First-principles data

tetragonal germanium dioxide (100) deposited on cubic lithium zinc nitride (110) / r2SCAN+rVV10 / work of separation: 0.709 J/m^2 / smallest cross-interface atomic separation: 1.83 Å / interface dipole potential: 1.82 eV